First-principles data

Crystal; Space group; Functional; Calculated band gap [eV]
AgLaO3; Ama2; r²SCAN; 1.57